Computed values

When the O_{i} defect in ruthenium metal [P6_3/mmc] is calculated with PBEsol + defect scattering theory, the orientationally averaged specific residual resistivity (dilute limit) is 6.53 μΩ cm per at.%.